Simulation summary

Formula, Space group, System, Method, Remark, Result
CH3I adsorbed on Ru(0001), -, -, rev-vdW-DF2, this method missed its lab check on binding energies, "ΔG_ads (harmonic approximation, 200 °C, 10 Pa) -0.18 eV; ΔG_ads (harmonic approximation, 300 °C, 10 Pa) 0.04 eV; ΔG_ads (harmonic approximation, 400 °C, 10 Pa) 0.26 eV"
"K–Sb pair (neutral atoms, isolated)", -, "lowest electronic state found, spin-unrestricted", scalar-relativistic r²SCAN, -, net number of unpaired electrons at 2.2 Å 0.00; net number of unpaired electrons at 2.4 Å 2; net number of unpaired electrons at 2.6 Å 2; net number of unpaired electrons at 2.8 Å 2
"Ca and Zr co-doped wurtzite GaN (4.17% and 4.17% of cation sites, respectively)", -, "stress-free, one quasi-random Ga44Ca2Zr2N48 cell", r²SCAN+rVV10, -, mean q_B(Ga) 1.66 e; mean q_B(Ca) 1.45 e; mean q_B(Zr) 2.31 e; mean q_B(N) -1.68 e
gaseous Al(N(CH3)2)2(MeCp), -, 10 Pa in 100 Pa of N2, unimolecular rate theory on ωB97M-V//PBE0-D3(BJ), this method missed its lab check on main-group rates, log10 of the upper limit to the total single-step unimolecular decomposition rate in s⁻¹ at 100 °C -12.3; log10 of the upper limit to the total single-step unimolecular decomposition rate in s⁻¹ at 200 °C -6.5; log10 of the upper limit to the total single-step unimolecular decomposition rate in s⁻¹ at 300 °C -2.3; log10 of the upper limit to the total single-step unimolecular decomposition rate in s⁻¹ at 400 °C 0.6; temperature at which the upper bound on the total single-step unimolecular decomposition rate constant reaches 0.01 s⁻¹ 305 °C
bare Cu(111), -, "band of the S-C stretch of CH2 bonded to C and S (mixed with the skeletal bend at CH2 bonded to C and S; one mode per cell) at the reacting site after the step EtSH → SEt* + H* (EtSH dissociates at a bond to H), 0.9 nm² cell", r²SCAN+rVV10, the product may have lower forms, bond length averaged over the stretching bonds 1.855 angstrom; bond-projected interatomic force constant in Cartesian coordinates 8.2 eV/Å²; share of the assigned vibration in the band 56 %
gas-phase reaction NCl2 → NCl + Cl, -, -, ωB97M-V//PBE0-D3(BJ), not checked against measurements, bond dissociation energy at 298 K (as an enthalpy) 193.1 kJ/mol; Gibbs free energy change of the reaction at 298 K and 1 bar 158 kJ/mol; Gibbs free energy change of the reaction at 500 K and 1 bar 134 kJ/mol; Gibbs free energy change of the reaction at 700 K and 1 bar 110 kJ/mol
N2O* → N2* + O* on Co(0001), -, -, r²SCAN+rVV10//rev-vdW-DF2, not checked against measurements, ΔE_rxn (species adsorbed separately) -2.91 eV
"aniline adsorbed on Si(100)-(2×1), with one OH and one H on each dimer, and every OH on the same side of the row", -, "coverage 0.85 per nm², intact", RPBE-D3//r²SCAN+rVV10, not checked against measurements, "adsorption energy, defined as E(adsorbate/surface) − E(surface) − E(free adsorbate) -0.74 eV"
one Pd atom on free-standing graphene with a 555-777 divacancy, -, where it lands, r²SCAN+rVV10, -, Q_B(Pd) 0.26 e; r_min(Pd–C) 2.06 angstrom
"Ar–Sb pair (neutral atoms, isolated)", -, "lowest electronic state found, relative to the separate atoms", scalar-relativistic ωB97M-V, not checked against measurements, E_int at R = 3.25 Å 0.144 eV; E_int at R = 3.5 Å 0.053 eV; E_int at R = 3.75 Å 0.013 eV
solid Ru(C12H13)(C5H5) (C12H13 has SMILES C1=CC(CCc2ccc[cH-]2)=CC1), -, "molecular crystal, space group P21/c, 4 formula units per primitive cell, hypothetical packing copied from the Fe analogue, an ordered model of a disordered crystal", rev-vdW-DF2, this method missed its lab check on differences between like compounds; this functional's sublimation energies depend on the pseudopotentials, "electronic energy change on sublimation (no vibrational terms) 130.3 kJ/mol; molar enthalpy of sublimation at T = 298 K, taken as the electronic sublimation energy minus 2RT 125.4 kJ/mol; cohesive energy of the crystal relative to unrelaxed molecules 133.6 kJ/mol; monomer relaxation energy E(optimized) − E(crystal geometry) -3.3 kJ/mol"
regular Si-O bond near the interface of SiO2 on Si0.5Ge0.5(001) strained to Si, -, "0.6 Å into the Si0.5Ge0.5 from interface 1, total charge 0, reaction: Si-O + H2 → Si-H + H-O", r²SCAN + harmonic transition-state theory, one path at one site in one model; only H's modes are counted; no tunnelling; not checked against measurements, reverse H/D kinetic isotope effect at 125 °C 4.3; reverse H/D kinetic isotope effect at 400 °C 2.6
bare anatase TiO2(101), -, "Cl atom (bonded to 2 Ti of the surface) of the adsorbed product of the step MoO2Cl* → MoO2* + Cl* (earlier: MoO2Cl2 dissociates at its bond to Cl), coverage 0.86 per nm²", r²SCAN ΔSCF on r²SCAN+rVV10 geometries, "its lab check passed, but had no case like this; the product may have lower forms", Cl 2p3/2 XPS peak position on a binding-energy scale zeroed at the adsorbate-free surface's vacuum level and calibrated with one measured line 203.91 eV
aqueous half-reaction [Sn(C2O4)(OH)2(H2O)2] + 2 H⁺ + 2 e⁻ ⇌ [Sn(C2O4)(H2O)2] + 2 H2O, -, "ligand, in any protonation state: oxalate", PBE0-D3(BJ)/SMD//B3LYP-D4 with 12 explicit outer waters, the method's mean absolute error on like measurements is 0.19 V, standard half-cell reduction potential versus SHE 0.25 V
charge-compensated Y/Ce co-doped polar orthorhombic Hf0.5Zr0.5O2 (Pca2_1) with Y on 6.25% and Ce on 3.12% of cation sites and vacancies on 1.56% of O sites, -, "stress-free, one quasi-random Zr15Hf14Y2CeO63 cell, lowest unconstrained path found for polarization reversal in 32 formula units", r²SCAN+rVV10, -, V/N_cation at the transition state 34.09 Å³; calculated band gap (at the transition state) 2.21 eV
delta-Ni3Sb, -, "r2SCAN structure, axes a < c < b", r²SCAN + SOC + Boltzmann transport with a constant mean free path, the same calculation in r2SCAN missed its lab check, "ordinary R_H at 295 K (H ∥ a, low-field limit, negative if electron-like) 0.832 ×10⁻¹⁰ m³/C; ordinary Hall coefficient R_0 at 295 K in a weak field parallel to b (negative for electron-like carriers) -0.595 ×10⁻¹⁰ m³/C; normal Hall coefficient at 295 K in a weak magnetic field parallel to c (negative for n-type conduction) 0.186 ×10⁻¹⁰ m³/C; direction-averaged initial slope dρ_H/dB of the ordinary Hall resistivity at 295 K (negative if electron-like) 0.141 ×10⁻¹⁰ m³/C"
InGaZnO4 (indium gallium zinc oxide), P2/m, "nitrogen at the oxygen position, Ga and Zn ordered in rows, charge 0, spin 1/2, on the O site with 2 Ga and 2 Zn at a mean 2.03 Å, about Cs symmetry, nucleus: Ga with 4 O at 1.87 to 2.20 Å and 1 N at 1.92 Å, 1.92 Å from the atom with the most spin, mean of 2 alike", r²SCAN on HSE06 geometries, the isotropic part lacks core polarization; in a test radical the isotropic part was over 25% off the all-electron value, "Fermi contact term for ⁶⁹Ga -126 MHz; b(⁶⁹Ga) (axial hf term, A∥ = a + 2b) 1.69 MHz"
bixbyite In2O3, -, "nitrogen at the oxygen position, charge +3, spin 1, about C1 symmetry, nucleus: In with 5 O at 2.09 to 2.19 Å, 2.62 Å from the atom with the most spin", r²SCAN on HSE06 geometries, -, NQCC of ¹¹⁵In 280 MHz; spin-up minus spin-down electron count in the atom's Voronoi cell 0.010 electrons
reaction dmbd* → CH3C(CH2)C(CH2)CH2* + H* on Al-terminated RuAl(100), -, "dmbd: 2,3-dimethylbutadiene", RPBE//rev-vdW-DF2, -, activation energy (E_a) relative to the adsorbed reactant state 1.53 eV; E_TS − E(gas-phase reactant) 0.64 eV
GaP (gallium phosphide), -, oxygen interstitial, DFT-HSE06, a further charge may be stable; a charge may not be stable; a lower state may be missing; this method missed its lab check, highest stable charge state 0.00 e; lowest value of q among the stable charge states -2 e
the transition state of the gas-phase protolysis AlH(CH3)2 + H2O2 → Al(CH3)2(OOH) + H2, -, singlet path, ωB97X-D3(BJ), -, imaginary-mode wavenumber (magnitude) 1099 cm-1; length of the extra aluminum-hydrogen bond connecting the two reaction partners 1.83 angstrom; Al-H Mayer bond order (extra bond between the reactants) 0.19; Hirshfeld group charge Q of the atoms originating from the first reactant 0.02 e
CO on an initially clean (110) surface of NiAl, -, "coverage 1.08 per nm², intact", rev-vdW-DF2, -, shortest C(adsorbate)-Ni(surface) bond length 1.77 angstrom
an O vacancy in amorphous In-Ga-Zn oxide (In:Ga:Zn = 2:1:3), -, 162-atom sample no. 7, HSE06 + transition-state theory with r²SCAN prefactors, a learned potential made the glass; not checked against measurements, "activation energy of the defect's diffusivity at charge +2, 100 to 400 °C 1.43 eV; log₁₀(D₀ / cm² s⁻¹) for charge state +2, 100–400 °C -0.9"
amorphous indium zinc oxide with an atomic In:Zn ratio of 5:1, -, "O atom (of a hydroxyl; neighbours In at 2.19 Å (which has 5 O), In at 2.24 Å (6 O), In at 2.32 Å (3 O); H at 1.008 Å; 1.01 Å from the defect) at interstitial H (charge -1; as a hydroxyl; nearest metals In at 2.4 Å, In at 2.6 Å, In at 2.6 Å, In at 2.9 Å and In at 3.0 Å)", DFT-r2SCAN, "not checked against measurements; a learned potential made the glass; it may ionize in a larger cell; metals trap two of the electrons, and in HSE06 such forms are almost never as stable as charge +1; includes a lasting rearrangement of the glass; without the cell's charged background, about 0.2 eV higher per unit of positive charge; with the core hole its sign may differ", O 1s XPS binding energy shift (initial-state approximation) referenced to the mean of all O sites in the defect-free film 0.86 eV; initial-state ΔBE(O 1s) vs. the same atom without the defect 1.21 eV